Simulation summary

Compound  Symmetry  System  Functional  Remark  Result
tetragonal MoSi2  I4/mmm  titanium diffusion via vacancies, Mo-site substitutional–vacancy pair, vacancy also on the Mo site  optB86b-vdW on r2SCAN geometries  not checked against measurements; a structure wasn't relaxed in its final electronic state; an upper bound; activation energies built on it missed their lab check  migration barrier within the (001) plane 5.80 eV; upper bound on the 3D migration barrier 8.44 eV; energy of the highest solute–vacancy exchange transition state above the lowest-energy solute–vacancy pair 4.31 eV
α-Al2O3  R-3c  diffusion of interstitial bromine, path: the lowest for long-range travel, charge -1  hybrid DFT (HSE06)  not checked against measurements  diffusion energy barrier 1.51 eV; migration volume (positive if pressure raises the barrier) -2.5 Å3; biaxial strain sensitivity of the activation energy for migration, (001) plane, tension positive 28 meV/%; lower limit over orientations of the slope of hopping barrier versus tensile strain, uniaxial loading along [100] -12 meV/%; highest change in migration barrier per unit tensile strain over all orientations, uniaxial stress along [100] 41 meV/%
tetragonal Pt2Si  I4/mmm  silicon vacancy  RPBE  the same calculation in r2SCAN missed its lab check on diffusion in compounds; a lower path may exist  migration barrier in the basal plane 2.71 eV; basal-plane diffusion activation energy Q, E_f + Em, stoichiometric composition at 300 °C 3.75 eV; Em along c 3.51 eV; activation enthalpy for diffusion parallel to c, ΔHf + ΔHm, at stoichiometry and 300 °C 4.55 eV
diffusion of the Si self-interstitial along the (103)[010] symmetric tilt grain boundary in C11b WSi2  -  -  RPBE  not checked against measurements  migration energy barrier in the [010] direction 0.52 eV; migration energy barrier in the [-301] direction 1.93 eV; lowest activation energy for migration along the boundary minus that in the bulk 0.12 eV; migration barrier in the easiest direction minus the bulk's, plus the segregation energy -1.61 eV
rutile GeO2  P42/mnm  diffusion of interstitial aluminum, path: the lowest for long-range travel along one line, charge +3  DFT (PBEsol)  not checked against measurements  diffusion energy barrier 0.52 eV; migration volume (positive if pressure raises the barrier) 1.8 Å3; biaxial strain sensitivity of the activation energy for migration, (001) plane, tension positive -34 meV/%; strain coefficient of the migration energy under uniaxial tension along [100] -8 meV/%
CaF2-type CoSi2  -  migration of the Pt_Co–V_Co pair, path: the lowest for long-range travel  DFT (r2SCAN)  not checked against measurements  diffusion energy barrier 2.97 eV
diffusion of the Ni vacancy along the Σ5 (210)[001] symmetric tilt grain boundary in CsCl-type NiAl  -  -  RPBE  not checked against measurements  migration energy barrier in the [001] direction 0.30 eV; migration energy barrier in the [1-20] direction 1.79 eV; lowest activation energy for migration along the boundary minus that in the bulk -2.08 eV; migration barrier in the easiest direction minus the bulk's, plus the segregation energy -2.13 eV
tetragonal Zr2Si  I4/mcm  zirconium vacancy  RPBE  the same calculation in r2SCAN missed its lab check on diffusion in compounds  migration barrier in the basal plane 1.55 eV; basal-plane diffusion activation energy Q, E_f + Em, stoichiometric composition at 300 °C 5.07 eV; Em along c 1.55 eV; activation enthalpy for diffusion parallel to c, ΔHf + ΔHm, at stoichiometry and 300 °C 5.07 eV
monoclinic HfO2  P21/c  diffusion of interstitial titanium, path: the lowest for long-range travel along one line, charge +4  DFT (PBEsol)  not checked against measurements  diffusion energy barrier 2.38 eV
W  Pm-3n  Ru migration by the interstitial mechanism  optB86b-vdW on r2SCAN geometries  not checked against measurements; activation energies built on it missed their lab check  Em (3D) 0.58 eV
hexagonal Al3Ir  P63/mmc  Al-Ir divacancy  DFT (PBEsol)  the same calculation in r2SCAN missed its lab check on diffusion in compounds; a lower path may exist; may not be converged with the cell's size; the crystal distorts easily, so it may depend on the cell  Em along c 3.16 eV; migration barrier along the c axis relative to the lowest metastable state on the path 3.06 eV
diffusion of the As interstitial or interstitialcy along the Σ5 (210)[001] symmetric tilt grain boundary in diamond-cubic Si  -  defect charge state 0  DD-PBE0  not checked against measurements; its electronic state is unsure  migration energy barrier in the [001] direction 0.82 eV; lowest activation energy for migration along the boundary minus that in the bulk 0.61 eV; migration barrier in the easiest direction minus the bulk's, plus the segregation energy -1.03 eV
Nb  -  migration of the Cu_Nb–V_Nb pair, path: the lowest for long-range travel  RPBE  an unconfirmed saddle  diffusion energy barrier 0.86 eV
bixbyite In2O3  -  diffusion of interstitial cobalt, path: the lowest for long-range travel, charge +2  DFT (PBEsol)  not checked against measurements  diffusion energy barrier 0.54 eV
β-Ga2O3  C2/m  Pt migration by the interstitial mechanism, path: the lowest for long-range travel along one line, charge 0  DFT (r2SCAN)  not checked against measurements  diffusion energy barrier 0.86 eV; migration volume (positive if pressure raises the barrier) 2.4 Å3; biaxial strain sensitivity of the activation energy for migration, (001) plane, tension positive -38 meV/%; strain coefficient of the migration energy under uniaxial tension along [100] -12 meV/%
Si surface vacancy on CrB-structured ScSi(110) with Si termination  -  unreconstructed surface, lowest-energy termination  DFT (PBEsol)  the same calculation in r2SCAN missed its lab check on pure metals' adatoms; this ideal face wouldn't be stable in equilibrium  activation energy for migration along [001] 0.76 eV; sum of formation and migration energies for diffusion along [001], stoichiometric composition at 300 °C 1.11 eV
zincblende Si0.5Ge0.5  -  diffusion of interstitial chromium, an ordered alloy, path: the lowest for long-range travel, charge +1  hybrid DFT (HSE06)  not checked against measurements  diffusion energy barrier 0.64 eV
cubic Ir  Fm-3m  lithium diffusion via vacancies, Ir-site substitutional–vacancy pair, vacancy also on the Ir site  DFT (r2SCAN)  not checked against measurements  Em (3D) 2.40 eV; energy of the highest solute–vacancy exchange transition state above the lowest-energy solute–vacancy pair 0.72 eV; solute–vacancy binding energy (positive = attractive) -0.06 eV
ZnO  -  diffusion of interstitial carbon, path: the lowest for long-range travel within one plane, charge +2  DFT (r2SCAN)  not checked against measurements  diffusion energy barrier 0.97 eV
3C-SiC  F-43m  diffusion of interstitial chlorine, path: the lowest for long-range travel, charge +1  DFT (PBEsol)  not checked against measurements  diffusion energy barrier 1.50 eV
orthorhombic ZrAl  Cmcm  Zr-Al divacancy  DFT (r2SCAN)  this method missed its lab check on diffusion in compounds; a lower path may exist; uses lower magnetic states in which it wasn't relaxed  migration energy along a 1.00 eV; activation energy for diffusion along a (formation + migration), stoichiometric crystal at 300 °C 5.50 eV; migration energy Em (∥ b) 2.12 eV; activation energy for diffusion along b (formation + migration), stoichiometric crystal at 300 °C 6.62 eV; Em along c 1.06 eV; activation enthalpy for diffusion parallel to c, ΔHf + ΔHm, at stoichiometry and 300 °C 5.56 eV
Ti2N  P42/mnm  Ni migration by the vacancy mechanism, on Ti's site, paired with a vacancy of Ti  DFT (r2SCAN)  not checked against measurements; activation energies built on it missed their lab check  Em (3D) 2.38 eV; energy of the highest solute–vacancy exchange transition state above the lowest-energy solute–vacancy pair 1.37 eV
the Al vacancy on Al-terminated C2/m CuAl(11-1)  -  top atoms shifted to the lowest form found in the cut's own cell, cell with β = 125°  DFT (PBEsol)  the same calculation in r2SCAN missed its lab check on pure metals' adatoms; this form of the face wouldn't be stable in equilibrium; the path runs obliquely to this direction  activation energy for migration along [1-10] 0.86 eV; sum of formation and migration energies for diffusion along [1-10], stoichiometric composition at 300 °C 1.08 eV; energy barrier to migration at right angles to [1-10] 0.86 eV; Ea of diffusion ⊥ [1-10], formation energy included, stoichiometric crystal at 300 °C 1.08 eV
cubic Al2Sc  Fd-3m  interstitial aluminum  DFT (r2SCAN)  this method missed its lab check on diffusion in compounds; a lower path may exist  diffusion energy barrier 0.22 eV; activation enthalpy of diffusion, ΔHf + ΔHm, at stoichiometry and 300 °C 4.17 eV; diffusion barrier with the lowest metastable state along the pathway as the energy zero 0.07 eV
Zr4Al3  P6/mmm  Zr on Al's site paired with one Al vacancy  DFT (PBEsol)  the same calculation in r2SCAN missed its lab check on diffusion in compounds  migration barrier in the basal plane 2.02 eV; basal-plane diffusion activation energy Q, E_f + Em, stoichiometric composition at 300 °C 4.57 eV; migration energy in the basal plane, referenced to the lowest-energy metastable state on the migration path 1.16 eV
monoclinic ZrO2  P21/c  Mg migration by the interstitial mechanism, path: the lowest for long-range travel, charge +2  hybrid DFT (HSE06)  not checked against measurements  diffusion energy barrier 2.50 eV
trigonal Ta2C  P-3m1  cobalt diffusion via vacancies, Ta-site substitutional–vacancy pair, vacancy also on the Ta site  optB86b-vdW on r2SCAN geometries  not checked against measurements; activation energies built on it missed their lab check  migration barrier within the (001) plane 2.89 eV; upper bound on the 3D migration barrier 4.42 eV; energy of the highest solute–vacancy exchange transition state above the lowest-energy solute–vacancy pair 2.39 eV
AlN  -  diffusion of interstitial gallium, path: the lowest for long-range travel within one plane, charge +3  DFT (r2SCAN)  not checked against measurements  diffusion energy barrier 1.44 eV
tetragonal Mo2N  I41/amd  cobalt diffusion via vacancies, Mo-site substitutional–vacancy pair, vacancy also on the Mo site  DFT (r2SCAN)  not checked against measurements; the host's order may not be its lowest; the perfect host can distort, which makes this less sure; a lower path may be missing; activation energies built on it missed their lab check  Em (3D) 2.58 eV; energy of the highest solute–vacancy exchange transition state above the lowest-energy solute–vacancy pair 1.05 eV
cubic TiN  Fm-3m  aluminum diffusion via vacancies, N-site substitutional–vacancy pair, vacancy also on the N site  DFT (r2SCAN)  not checked against measurements; activation energies built on it missed their lab check  Em (3D) 2.27 eV; energy of the highest solute–vacancy exchange transition state above the lowest-energy solute–vacancy pair 1.26 eV
CaSi2  R-3m  interstitial Ca  RPBE  the same calculation in r2SCAN missed its lab check on diffusion in compounds; a lower path may exist  Em along c 2.36 eV; activation enthalpy for diffusion parallel to c, ΔHf + ΔHm, at stoichiometry and 300 °C 6.09 eV
diffusion of the Al self-interstitial along the Σ3 (111)[1-10] symmetric tilt grain boundary in CsCl-type RhAl  -  -  DFT (PBEsol)  not checked against measurements  migration energy barrier in the [1-10] direction 1.11 eV; migration energy barrier in the [11-2] direction 1.11 eV; lowest activation energy for migration along the boundary minus that in the bulk 0.92 eV; migration barrier in the easiest direction minus the bulk's, plus the segregation energy -5.78 eV